crystal & symmetry & system & theory & remark & result \\
\hline
aqueous equilibrium [Cu(H2PO4)2(H2O)4] + H2PO4⁻ ⇌ [Cu(H2PO4)3(H2O)2]⁻ + 2 H2O & - & ligand, in any protonation state: phosphate & PBE0-D3(BJ)/SMD//B3LYP-D4 with no outer waters & the same calculation in ωB97M-V/SMD missed its lab check; the method's mean absolute error on like measurements is 10.0 log units & common logarithm of the equilibrium binding constant at 25 °C 7.6 \\
2H-MoSe2 & P63/mmc & interstitial Cr & r2SCAN+rVV10 with HSE06 band edges & a lower state may be missing; a charge may not be stable; such peaks were too low in GaN & vertical emission energy for radiative electron capture by the +2 state 1.16 eV \\
4H-SiC & - & Sc on the Si site neighboring vanadium on the Si site, 4H polytype, charge -1, spin 1/2, on the quasi-cubic site of Si and the quasi-cubic site of Si, about C1 symmetry, nucleus: Si with 4 C at 1.82 to 1.89 Å, 3.14 Å from the atom with the most spin & PBEsol on HSE06 geometries & the isotropic part lacks core polarization & Si-29 contact hyperfine constant -44.6 MHz; b(²⁹Si) (A∥ = a + 2b) -2.46 MHz \\
hydrolysis of Si(OSiH3)3–OH (a cluster mimicking SiO2) at the Si–O bond promoted by HF(aq) & - & 3 further explicit waters, etchant at 1 mol/L, associative path & PBE0-D3(BJ)/SMD//B3LYP-D4 & this method missed its lab check; the change with temperature is unreliable & base-10 logarithm of the per-bond Eyring rate in s⁻¹ at 80 °C and an etchant concentration of 1 mol L⁻¹ -1.2 \\
2×1-reconstructed Si(001) with rebonded SB steps, otherwise H-terminated & - & reaction CH3* + H* → CH4(g) (recombinative desorption) at two neighbouring rebonded atoms at a step's foot (Si-CH3 and Ge-H), 4.73 nm² cell & HSE06-D3(BJ)//r2SCAN+rVV10 & r2SCAN+rVV10 missed its lab check on barriers; a state with two lone dangling bonds may have a lower, spin-polarized form & energy barrier 2.75 eV; Eb,rev referenced to the adsorbed products 1.11 eV \\
carbon substituted for oxygen near the interface of amorphous Al2O3 with the (001) face of bixbyite In2O3 & - & 2.5 Å into the bixbyite In2O3 from interface 1 & HSE06 & one site in one model; includes a wider rearrangement of the stack; this method missed its lab check & +4/+2 transition level above the VBM of bixbyite In2O3 2.24 eV \\
(01-12) surface of α-AlF3 at its hexacoordinate site & - & reaction AlI3* → Al vacancy + AlI3(g) at a top Al atom (originally bonded to 6 F), 1.92 nm² cell & HSE06-D3(BJ)//r2SCAN+rVV10 & not checked against measurements; a state may be metastable & etch product desorption energy 2.87 eV \\
In-Ga-O in the amorphous phase (In:Ga at. ratio 2:1) & - & Ga atom (bonded to 5 O; 3.31 Å from the defect) at interstitial H (charge +1; as a hydroxyl; nearest metals In at 2.5 Å, In at 2.6 Å, In at 2.8 Å, Ga at 2.9 Å and In at 3.0 Å) & r2SCAN & such values missed their lab check; a learned potential made the glass; includes a lasting rearrangement of the glass & ⁷¹Ga C_Q 16.8 MHz; quadrupolar asymmetry 0.68 \\
pristine (010) facet of β-phase Ga2O3 & - & Mo atom (bonded to 6 C, and to Ga of the surface) of intact adsorbed Mo(CO)6, coverage 0.73 per nm² & HSE06 ΔSCF on r2SCAN+rVV10 geometries & not checked against measurements; the surface is metastable, as it has a lower form; less sure for a transition metal in a compound & Mo 3d5/2 binding energy shift referenced to Mo bonded to 6 C in gaseous molybdenum hexacarbonyl 0.23 eV \\
Si–Si bond scission by aqueous HF2⁻ in Si(OH)3-Si(SiH3)2GeH3 (SiGe cluster model) & - & 3 further explicit waters, etchant at 1 mol/L, associative path & B3LYP-D4/C-PCM & this method missed its lab check & Gibbs free energy at 25 °C of the upper point relative to the lower point (points taken from the ωB97M-V barrier) 51.2 kJ mol⁻¹ \\
rutile TiO2 & - & Ga on the Ti site (GaTi), net spin 1 μB at charge 0 and 0 μB at charge -1 & HISS & depends on the cell's size; such barriers missed their lab check, and real ones can be far lower & classical electron capture barrier at charge 0 from the configuration coordinate diagram 0.66 eV \\
Ga-Zn-O in the amorphous phase (Ga:Zn at. ratio 2:1) & - & Ga atom (bonded to 5 O at 1.85 to 2.07 Å), defect-free, quenched sample 3 & r2SCAN & such values missed their lab check; a learned potential made the glass & ⁷¹Ga C_Q 19.3 MHz; quadrupolar asymmetry 0.37 \\
a-In–Ga–Zn–O with cation ratio In:Ga:Zn = 3:2:1 & - & In atom (bonded to 6 O; 3.19 Å from the defect) at an O vacancy holding one H (charge +1; as H on metal; the missing O was bonded to 1 Ga and 3 Zn; nearest metals Ga at 1.8 Å, Zn at 2.1 Å, Zn at 2.4 Å, Zn at 2.5 Å and In at 3.2 Å) & r2SCAN & not checked against measurements; a learned potential made the glass; without the cell's charged background, about 0.2 eV higher per unit of positive charge; with the core hole its sign may differ & In 1s XPS binding energy shift (initial-state approximation) referenced to the mean of all In sites in the defect-free film 0.11 eV; initial-state ΔBE(In 1s) vs. the same atom without the defect 0.08 eV \\
gas-phase formation of Ta(OH)2I3 and HI from Ta(OH)I4 and H2O by protonolysis & - & - & PBE0-D3(BJ)//ωB97X-D3(BJ) & the same calculation in ωB97M-V missed its lab check on activation energies & singlet TS enthalpy relative to isolated reactants (T = 298 K) 2.1 kJ mol⁻¹ \\
tetragonal HfO2 & - & Mn on the Hf site (MnHf) & DD-RSH-CAM & this charge state isn't settled & nearest-neighbour Mn–O distance, charge state -2 2.13 Å; Mn dopant offset from the lattice site at q = -2 0.03 Å; nearest-neighbour Mn–O distance, charge state -4 2.10 Å; Mn dopant offset from the lattice site at q = -4 0.05 Å \\
Ta replacing Al at the (211) twin in θ CuAl2 & - & substituting for Al 1.5 Å from the boundary plane, one solute atom per 0.74 nm² & r2SCAN & not checked against measurements & segregation energy relative to a substitutional site in bulk CuAl2 (negative = favorable segregation) -0.28 eV \\
an extra Li atom in amorphous Hf41Si11N48 & - & relaxed from the largest voids, mean over sites & RPBE on r2SCAN geometries & the same calculation in r2SCAN missed its lab check; a learned potential made the glass; single hops understate the barrier to diffusion & smallest single-jump activation barrier 1.22 eV; insertion energy at the transition state of the easiest hop, with respect to bulk Li 0.92 eV \\
Y on Nb's site in amorphous NbN & - & mean over sites & RPBE on r2SCAN geometries & not checked against measurements; a learned potential made the glass & substitution energy relative to bulk Y and bulk Nb -0.51 eV \\
interstitial O in amorphous Ga-Zn oxide (Ga:Zn = 1:2) & - & at a site where it rests at charge 0 as a peroxide ion, with O bonded to Ga at 1.86 Å, Zn at 2.09 Å, and O bonded to Zn at 1.91 Å, Zn at 2.12 Å & r2SCAN & a learned potential made the glass; not checked against measurements, and a related check on crystals missed; one site in one model & trap level Et − Ev (0/−2) 0.38 eV \\
ZrSi2 & #63 & oxygen trapped by the silicon vacancy, the lowest of the inequivalent Si sites, O next to 1 Si and 2 Zr, including the vacancy's formation, O taken from O2 gas, removed Si referred to the pure element & PBEsol on rescaled r2SCAN geometries & not checked against measurements & heat of solution without zero-point correction -1.13 eV; energy of dissolution (r2SCAN ZPVE included) -1.10 eV \\
gas-phase dissociative electron attachment e⁻ + PMe2(OiPr) → PMe(OiPr)⁻ + CH3 & - & - & B2GP-PLYP-D3(BJ)//ωB97X-D3(BJ) & not checked against measurements & thermochemical threshold Eth(0 K) 2.51 eV \\
MgZnSe2 & #115 & Nb on the Zn site (NbZn), an ordered alloy & DD-RSH-CAM & - & q_max (stable charge states) 3 e; lowest stable charge state 0.00 e \\
β-Si3N4(0001) with 6.0 NH2 and 6.0 NH per nm² & - & O atom (in C2CoNO3; bonded to N) of the adsorbed product of the step Co(CO)3(NO) → Co(CO)2(NO)* + CO, coverage 0.67 per nm² & r2SCAN+rVV10 & the product may have lower forms & length of the O–N bond 1.17 Å; vertical distance above the highest heavy atom of the adsorbate-free surface 2.4 Å \\
4-atom Mn cluster on clean Si(100), p(2×2) asymmetric-dimer reconstruction & - & lowest form found, unreacted with the surface & r2SCAN+rVV10 & this method missed its lab check; the intact adatom is only metastable; its magnetic state differs between methods; the flat form isn't level & energy gain per atom on clustering of isolated adatoms (positive if clustering is favourable) 0.16 eV \\
clean GaN(10-10) & - & F atom (bonded to B, and to Ga of the surface) of intact adsorbed BF3, coverage 1.01 per nm² & r2SCAN ΔSCF on r2SCAN+rVV10 geometries & not checked against measurements; partly dissociated, with a bond stretched by over 18% & ΔBE(F 1s) vs. F bonded to B in BF3(g) -4.02 eV; ΔBE_initial(F 1s) vs. F bonded to B in BF3(g) -1.08 eV; F 1s core-level shift minus its initial-state part, relative to F bonded to B in gas-phase BF3 -2.94 eV \\
cleavage of one H atom from adsorbed CH2 to form CH* and H* on the Sc/Si termination of ScSi(010) (axes chosen so that c < a < b) & - & - & harmonic transition-state theory on optB88-vdW//rev-vdW-DF2 & the same calculation in rev-vdW-DF2 missed its lab check on barriers & log₁₀ of the forward rate constant kf (s⁻¹) at 200 °C 4.3; log₁₀ of the forward rate constant kf (s⁻¹) at 300 °C 5.8; log₁₀ of the forward rate constant kf (s⁻¹) at 400 °C 6.9; log10 kb (s⁻¹ per site, unit coverages) at 300 °C 3.1 \\
gas-phase dissociative ionization e⁻ + Zr(SiH3)(NMe2)3 → Zr(SiH3)(NMe2)2⁺ + NMe2 + 2 e⁻ & - & - & B2GP-PLYP-D3(BJ)//ωB97X-D3(BJ) & not checked against measurements & thermochemical threshold Eth(0 K) 9.85 eV \\
Ge(100)-2×1 saturated with one SH and one H per dimer (SH groups aligned on one side of the row) & - & band of the S-H stretch of weakly hydrogen-bonded SH bonded to Ge (one mode per cell) at the reacting site after the step S-H* + MoO2Cl2 → S-MoO2Cl* + HCl, 1.3 nm² cell & rev-vdW-DF2 & the product may have lower forms & average length of the stretching bonds 1.362 Å \\
AlN(0001) surface with three F atoms per four surface Al atoms & - & Cl atom (bonded to Si, and to Al of the surface; one of 2 alike) of intact adsorbed SiH2Cl2, coverage 1.00 per nm² & r2SCAN ΔSCF on r2SCAN+rVV10 geometries & not checked against measurements; the slab has an unscreened polarization field; at best metastable, as a reacted form is lower; a bond of the surface opens & ΔBE(Cl 2p3/2) vs. Cl bonded to Si in SiH2Cl2(g) 0.38 eV; ΔBE_initial(Cl 2p3/2) vs. Cl bonded to Si in SiH2Cl2(g) 1.88 eV; Cl 2p3/2 core-level shift minus its initial-state part, relative to Cl bonded to Si in gas-phase SiH2Cl2 -1.50 eV \\
the aqueous cleavage of the Ge-O bond of Ge(OH)3-OGe(OH)3 (a cluster model of GeO2) by OH⁻ & - & 2 further explicit waters, etchant at 1 mol/L, associative path & PBE0-D3(BJ)/SMD//B3LYP-D4 & this method missed its lab check & Gibbs free energy of the reactant complex relative to the separated reactants at 25 °C -39.5 kJ mol⁻¹; activation free energy ΔG‡ from the isolated reactants to TS1 at 25 °C (H transfer with formation of the Ge-O bond) -16.6 kJ mol⁻¹; free energy of the adduct intermediate relative to the isolated reactants at 25 °C -36.7 kJ mol⁻¹; ΔG‡(TS2) with respect to the separated reactants for Ge–O bond scission at 25 °C -8.3 kJ mol⁻¹; free energy of the product complex with respect to the isolated reactants at 25 °C -31.1 kJ mol⁻¹ \\
CdTe & - & vacancy–vacancy complex (VCd–VTe), charge 0, atom: Cd with 4 Te at 2.79 to 2.87 Å, 4.5 Å from the defect & r2SCAN & - & ground-state partial charge on cadmium from Bader analysis 0.59 e; change in Cd Bader charge relative to the perfect crystal -0.01 e \\
Al on the Ta site at the (11-21) twin boundary in WC-type TaN & - & one solute atom per 0.66 nm² & RPBE & not checked against measurements & Rice-Wang ΔW_sep per solute, no solute migration to a better surface site after cleavage (< 0 embrittling) -1.78 eV \\